{"compound": "CdHgSTe", "space_group": "P3m1", "system": "biaxially strained by -0.5% in the (0001) plane", "method": "SevenNet-l3i5 (machine-learned potential)", "E_strained − E_unstrained [meV atom⁻¹]": 0.310, "average in-plane stress (tensile positive) [GPa]": -0.316}
{"compound": "SnSi5C6", "space_group": "P3m1", "system": "+3% uniaxial strain along [0001]", "method": "GGA-PBEsol", "E_strained − E_unstrained [meV atom⁻¹]": 14.58, "uniaxial stress (+ tensile, − compressive) [GPa]": 13.69}
{"compound": "TiTaVSi6", "space_group": "P2", "system": "biaxially strained by +1% in the (100) plane", "method": "PET-MAD-S 1.6 (machine-learned potential)", "E_strained − E_unstrained [meV atom⁻¹]": 3.359, "average in-plane stress (tensile positive) [GPa]": 3.892}
{"compound": "In7GaAs6Sb2", "space_group": "Pm", "system": "+1.6% biaxial strain in the (100) plane", "method": "PET-OMat-S (machine-learned potential)", "E_strained − E_unstrained [meV atom⁻¹]": 4.294, "average in-plane stress (tensile positive) [GPa]": 1.379}
{"compound": "ZrGeO4", "space_group": "I-4m2", "system": "+3% biaxial strain in (110), no Poisson relaxation", "method": "SevenNet-0 (machine-learned potential)", "E_strained − E_unstrained [meV atom⁻¹]": 24.64, "average in-plane stress (tensile positive) [GPa]": 9.559}
{"compound": "WO3", "space_group": "Pm-3m", "system": "+1% biaxial strain in the (001) plane", "method": "rSCAN", "E_strained − E_unstrained [meV atom⁻¹]": 5.340, "average in-plane stress (tensile positive) [GPa]": 6.667}
{"compound": "Ti3MoN2", "space_group": "Imm2", "system": "biaxially strained by -2% in the (001) plane", "method": "PET-OMAD-S (machine-learned potential)", "E_strained − E_unstrained [meV atom⁻¹]": 13.31, "average in-plane stress (tensile positive) [GPa]": -9.177}
{"compound": "δ-MoN", "space_group": "P6_3mc", "system": "biaxially strained by -0.75% in the (0001) plane", "method": "PET-OMat-S (machine-learned potential)", "E_strained − E_unstrained [meV atom⁻¹]": 1.796, "average in-plane stress (tensile positive) [GPa]": -3.746}
{"compound": "MgZnO2", "space_group": "R-3m", "system": "+2% strain along the [1-100] axis, no transverse cell relaxation", "method": "GGA-PBE", "E_strained − E_unstrained [meV atom⁻¹]": 3.707, "uniaxial stress (+ tensile, − compressive) [GPa]": 5.526}
{"compound": "zinc blende SiGe", "space_group": "F-43m", "system": "+2% strain along the [111] axis, no transverse cell relaxation", "method": "Tersoff (force field)", "E_strained − E_unstrained [meV atom⁻¹]": 4.630, "uniaxial stress (+ tensile, − compressive) [GPa]": 3.437}
{"compound": "Ta3NbO10", "space_group": "Pmm2", "system": "+4.5% strain along the [001] axis, no transverse cell relaxation", "method": "PET-OMat-S (machine-learned potential)", "E_strained − E_unstrained [meV atom⁻¹]": 19.74, "uniaxial stress (+ tensile, − compressive) [GPa]": 8.096}
{"compound": "LaIrGe3", "space_group": "I4mm", "system": "biaxially strained by -1% in the (001) plane", "method": "MACE-MPA-0 (machine-learned potential)", "E_strained − E_unstrained [meV atom⁻¹]": 2.633, "average in-plane stress (tensile positive) [GPa]": -2.096}
{"compound": "Sb2Se3", "system": "ultrathin sheet, +4% uniaxial strain along the shortest lattice vector, other dimensions fixed", "method": "PET-MAD-S 1.6+D3(BJ) (machine-learned potential)", "E_strained − E_unstrained [meV atom⁻¹]": 7.920, "uniaxial membrane stress (negative in compression) [N/m]": 1.589}
{"compound": "SrPbHf2O6", "space_group": "Amm2", "system": "uniaxial [010] strain of -0.8%", "method": "GGA-PBEsol", "E_strained − E_unstrained [meV atom⁻¹]": 0.742, "uniaxial stress (+ tensile, − compressive) [GPa]": -1.955}
{"compound": "CdZn2S3", "space_group": "P3m1", "system": "-3.6% uniaxial strain along [1-100]", "method": "Stillinger-Weber (force field)", "E_strained − E_unstrained [meV atom⁻¹]": 8.077, "uniaxial stress (+ tensile, − compressive) [GPa]": -3.108}
{"compound": "Al3P2As", "space_group": "P3m1", "system": "+0.75% uniaxial strain along [1-100]", "method": "PET-OMAD-S (machine-learned potential)", "E_strained − E_unstrained [meV atom⁻¹]": 0.401, "uniaxial stress (+ tensile, − compressive) [GPa]": 0.806}
{"compound": "rock salt ScN", "system": "uniaxial [110] strain of -1.2%", "method": "PET-OMat-S (machine-learned potential)", "E_strained − E_unstrained [meV atom⁻¹]": 1.987, "uniaxial stress (+ tensile, − compressive) [GPa]": -4.598}
{"compound": "WTiMoS6", "system": "ultrathin sheet, +1% in-plane uniaxial strain perpendicular to the shortest lattice vector, other dimensions fixed", "method": "CHGNet 0.3.0 (machine-learned potential)", "E_strained − E_unstrained [meV atom⁻¹]": 0.779, "uniaxial membrane stress (negative in compression) [N/m]": 0.855}
{"compound": "βII-Li3VO4", "system": "biaxially strained by +0.75% in the (001) plane", "method": "GGA-PBEsol", "E_strained − E_unstrained [meV atom⁻¹]": 0.307, "average in-plane stress (tensile positive) [GPa]": 0.917}
{"compound": "monoclinic Ag2Te", "system": "biaxially strained by +0.8% in the (010) plane", "method": "PET-OMat-S (machine-learned potential)", "E_strained − E_unstrained [meV atom⁻¹]": 0.793, "average in-plane stress (tensile positive) [GPa]": 0.651}
{"compound": "InGaO3", "space_group": "R-3", "system": "+3.6% biaxial strain in (0001), no Poisson relaxation", "method": "GGA-PBE", "remark": "doubtful", "E_strained − E_unstrained [meV atom⁻¹]": 36.43}
{"compound": "Ti3Co2Al2", "space_group": "C2/m", "system": "+1.5% biaxial strain in (001), no Poisson relaxation", "method": "MACE-MPA-0 (machine-learned potential)", "E_strained − E_unstrained [meV atom⁻¹]": 6.037, "average in-plane stress (tensile positive) [GPa]": 4.360}
{"compound": "Na5LiF6", "space_group": "C2/m", "system": "-1.5% strain along the [100] axis, no transverse cell relaxation", "method": "PET-MAD-S 1.6 (machine-learned potential)", "E_strained − E_unstrained [meV atom⁻¹]": 0.826, "uniaxial stress (+ tensile, − compressive) [GPa]": -1.556}
{"compound": "La2Ru3Fe3Si4", "space_group": "P2/m", "system": "-0.5% uniaxial strain along [010]", "method": "GGA-PBE", "remark": "doubtful", "E_strained − E_unstrained [meV atom⁻¹]": 0.152}